| Crystal | Space group | Functional | Result |
|---|---|---|---|
| SbI2Cl | Pnma, no. 62 | hybrid DFT (HSE06) | calculated smallest direct band-gap energy E_g,dir 3.22 eV |
| CrMg5As4 | P-3m1, no. 164 | r2SCAN+rVV10 | largest local moment 3.63 Bohr magnetons; magnetisation μ_0M 0.23 T; absolute spin polarisation at the Fermi level 100 %; energy gain of the FM state over the most stable alternative spin configuration 19 meV per magnetic atom |
| HgAgSe2 | R-3m, no. 166 | r2SCAN+rVV10 | formation energy ΔE_cp relative to the most competing phases 86 meV/atom; density of states at the Fermi level 0.51 per eV per atom |
| CuGaO3 | R-3 | DFT (r2SCAN) | calculated smallest direct band-gap energy E_g,dir 1.19 eV |
| Ge3C3Sb2 | P3m1, no. 156 | r2SCAN+rVV10 | volumetric mass density 4.83 g/cm3; formation energy ΔE_cp relative to the most competing phases 60 meV/atom; energy of cohesion 5.05 eV per atom; density of states at the Fermi level 0.05 per eV per atom |
| Al8Pd2NiCoFe4 | I4/mmm, no. 139 | DFT (r2SCAN) | atomic volume 13 Å³ per atom |
| Mn2InUO6 | R3 | r2SCAN+U | volumetric mass density 7.20 g/cm3; formation energy ΔE_cp relative to the most competing phases 9 meV/atom |
| Zr5C4Sb (0001) surface | P63/mmc, no. 194 | DFT (PBEsol) | surface energy per unit area 1.5 J/m² |